Simulation summary

DFT (r2SCAN) predicts that the Nb$_{\mathrm{Zn}}$ defect in ZnSe (remark: the spin is unsure) has a local magnetic moment on the Nb atom in charge state 0, within its PAW sphere of 1.90 μ_B.